First-principles data

We ran ωB97M-V/SMD//B3LYP-D4 on the first reaction intermediate formed when the NH2O⁻ ion cleaves the Ge-Si bond of Ge(OH)3-SiH3 (a model cluster for SiGe) in aqueous solution (3 further explicit waters, etchant at 1 mol/L, associative path; at this point: adduct) and found that its Ge–Si(leaving group) Wiberg bond index is 0.89, its intrinsic atomic orbital (IAO) charge on the Ge center is 1.30 e and its intrinsic atomic orbital (IAO) charge of the departing silicon is 0.36 e.
We ran ωB97M-V/SMD//B3LYP-D4 on the transition state in the aqueous oxidation of the Ge-Si bond of GeH(SiH3)2-SiH3 (a cluster model of SiGe) by H2SO5 (3 further explicit waters, etchant at 1 mol/L, its parts already together, one-step oxidation; at this point: Ge-O forms, Si-O forms, Ge-Si breaks, O-O breaks and H transfer) (remark: probably too high, as this functional overestimates saddles with a long O-O bond) and found that its Ge–Si(leaving group) Wiberg bond index is 0.77, its intrinsic atomic orbital (IAO) charge on the Ge center is -0.08 e, its intrinsic atomic orbital (IAO) charge of the departing silicon is 0.55 e and its forming-bond Ge–O Wiberg index is 0.14.